Simulation summary

Q: What does r²SCAN give for the (11-20) surface of MnPdS2 (R-3m) (4.7 Å film)?
A: The magnetic moment per atom is 0.9 Bohr magnetons per atom.

Task: estimate the HSE06 result for the (100) surface of MgZn2S3 (Cmc2_1, no. 36) (film thickness 5.8 Å).
Answer: mean nearest-neighbor separation 2.297 angstrom, height difference between the highest and lowest nuclei in the film 4.179 angstrom and smallest interatomic separation 2.247 angstrom

Q: What does PBEsol give for a sheet of InSiTeS2?
A: The hole conductivity effective mass (directional harmonic mean) is 0.602 m₀.

Task: estimate the PBEsol result for Co5GeSi4 (P4/m, no. 83).
Answer: DOS within ~0.2 eV of EF 0.693 states/eV per atom

Q: What does HSE06 give for the La_Zr defect in zirconium monosulfide (P4/nmm, no. 129) (1 in every 16 substituted)?
A: The DOS within ~0.4 eV of EF is 0.455 states/eV per atom.

Task: estimate the PBEsol result for CaMg2V2O8 (R3m, no. 160).
Answer: absorption edge at α = 10 μm⁻¹ 3.495 eV, R at 589 nm 16.34 %, RI at 589 nm 2.357, extinction coefficient k at 589 nm 0.000, RI at 193 nm 2.053 and extinction coefficient k at 193 nm 1.038

Task: estimate the HISS result for La substituting for Sr in Sr2Cu4GeAs3 (C222) (1 in 6).
Answer: DOS within ~0.4 eV of EF 0.217 states/eV per atom

Task: estimate the HSE06 result for the neutral W_Si defect (site 4 of 5) in W4MoGe5Si5 (Cm, no. 8) (30-atom supercell).
Answer: DOS within ~0.4 eV of EF 0.224 states/eV per atom